First-principles data

V3Te2 (space group I4/mmm), two-dimensional (2D) nanosheet, 1L nanosheet; r²SCAN+D3(BJ); formation energy -0.15 eV/atom
Sn2Al2La3 (space group Immm); r²SCAN+SOC (remark: doubtful: it includes the strain energy of another functional's geometry); formation energy -0.75 eV/atom
Hf2Au3 (space group P4/nmm); r²SCAN+SOC (remark: doubtful: it includes the strain energy of another functional's geometry); formation energy -0.64 eV/atom
AgSbS3 (space group C2/m); PET-OMat-S (machine-learned potential); formation energy -0.10 eV/atom
TaMoSe4 (space group Pm), sheet, 1 layer; rVV10; formation energy -0.55 eV/atom
Rh3Ta (space group P63/mmc); DFT (PBEsol); formation energy -0.59 eV/atom
Rh3NiTa2 (space group C2); DFT (PBEsol); formation energy -0.39 eV/atom
ZnCdMg2Se4 (space group P3m1); r²SCAN+D3(BJ)-ATM (remark: doubtful: it includes the strain energy of another functional's geometry); formation energy -1.11 eV/atom
Co2CdMgLi4N4 (space group Pm); DFT (PBEsol) (remark: not the ground state; doubtful: it relaxed to a cell whose proportions differ from the given one's by over 8%); formation energy -0.11 eV/atom
A15 Mo3Si (space group Pm-3n); RPA@r²SCAN; formation energy -0.28 eV/atom [measured: formation enthalpy = -27.82 kcal/mol (298 K)]
Al2PtCo2IrTi2 (space group P-4m2); rev-vdW-DF2 (remark: doubtful: it includes the strain energy of another functional's geometry); formation energy -0.80 eV/atom
VHf3S2Se6 (space group Cm); r²SCAN+D3(BJ)-ATM (remark: doubtful: it includes the strain energy of another functional's geometry); formation energy -1.42 eV/atom
CaZnAsCl (space group R-3m), sheet, 1 layer; r²SCAN+D4 (remark: doubtful: it includes the strain energy of another functional's geometry); formation energy -1.50 eV/atom
MgKSbCl6 (space group P312); DFT (r2SCAN); formation energy -1.68 eV/atom
Nb2W2Mo (space group Fmm2); PET-OMAD-S (machine-learned potential); formation energy -0.02 eV/atom
Sn6AuNi3 (space group R-3m); MACE-MPA-0 (machine-learned potential); formation energy -0.20 eV/atom